## Ag2HgSiS3Se (Cm), (010) surface plane, 11.8 Å film
HSE06 hybrid DFT results
average nearest-neighbor distance: 2.293 angstrom
extent of the slab's atomic coordinates along the surface normal: 11.60 angstrom
shortest interatomic distance: 2.054 angstrom

## ordered InP0.8As0.2 (I-4)
r2SCAN meta-GGA results
heat of formation: -0.37 eV/atom

## Zr4PtSi (P4/mcc)
GGA-PBEsol results
N(E) within ~0.4 eV of E_F: 1.004 states/eV per atom

## BaZn3Ga4 (P4/mmm), Ge substituting for Ga, 1 in 16
GGA-PBEsol results
substitution energy: 0.01 eV

## CdSnWO6 (P42nm), (100) surface, 4.8 Å film
r2SCAN meta-GGA results
IP: 7.63 eV

## Pb8Te (I4/mmm), (001) surface plane, 5.0 Å film
DFT-LDA results
remark: doubtful
electron work function: 4.01 eV

## ZnAl (P4/mmm), (110) surface plane, 11.9 Å film
rev-vdW-DF2 results
electron work function: 4.48 eV

## CsVI3 (P6_3/mmc), neutral I vacancy defect, 30-atom cell
SOGGA11-X results
remark: not the ground state
calculated largest gap near E_F: 3.160 eV
calculated energy separation between the highest filled and lowest empty states: 3.160 eV
net spin magnetization integrated over the cell: 19 Bohr magnetons
largest single-site spin moment (m_max): 2.875 Bohr magnetons

## HfTi2TaN4 (Pmm2)
WC results
N(E) within ~0.4 eV of E_F: 0.405 states/eV per atom

## TiNbWAl (P4mm)
r2SCAN meta-GGA results
heat of formation: -0.25 eV/atom

## Hg2Zn6S6TeSe (Pm)
GGA-PBEsol results
density: 5.631 g/cm^3
average nearest-neighbor distance: 2.381 angstrom
lattice constant a: 6.790 angstrom
lattice parameter b: 3.922 angstrom
lattice parameter c: 13.40 angstrom
angle β between the conventional lattice vectors a and c: 99.76 degrees

## AcBr2I (Cmcm)
HSE06 hybrid DFT results
average volume per atom: 35.2 A^3/atom

## In3GaP3As (Amm2), neutral Ga-on-As antisite, 32-atom cell
HLE16 results
remark: doubtful
net spin magnetization integrated over the cell: 2.002 Bohr magnetons

## Ca6Pd2Ge (P31m)
BEEF-vdW results
N(E) within ~0.4 eV of E_F: 0.625 states/eV per atom

## LiMgBN2 (I-4m2), (100) surface plane, 15.1 Å film
revTPSS results
EA: 2.01 eV

## Ni3Ge2 (R-3m), (0001) surface plane, 6.1 Å film
TASK results
N(E) within ~0.2 eV of E_F: 0.641 states/eV per atom

## BaMgS2 (Pnma), (100) surface plane, 7.1 Å film
GGA-PBEsol results
EA: 3.61 eV

## BaSrMgIn (F-43m)
HSE06 hybrid DFT results
calculated E_g: 0.00 eV

## In2AlN3 (P63mc)
HSE06 hybrid DFT results
calculated largest gap near E_F: 1.551 eV
calculated energy separation between the highest filled and lowest empty states: 1.551 eV

## Ca5Cu2Cd (I4/mcm), neutral Cd vacancy defect, 32-atom cell
r2SCAN meta-GGA results
mean outward displacement of first-shell atoms from the defect site: 0.027 angstrom
maximum displacement of a host atom from its unrelaxed position: 0.140 angstrom

## ordered CaLaAl0.5Ga0.5S4 (Pm)
r2SCAN meta-GGA results
average volume per atom: 23.6 A^3/atom

## Ta8Ir (I4/mmm), (110) surface plane, 6.8 Å film
PET-OMAD-S (machine-learned potential) results
surface energy γ: 2.90 J/m^2

## Sc2Hf3N4 (P-3m1), (10-10) surface plane, 8.3 Å film
HSE06 hybrid DFT results
electron work function: 3.73 eV

## VNb4O12 (P1), neutral F interstitial, 34-atom cell
HISS results
remark: doubtful
calculated largest gap near E_F: 3.534 eV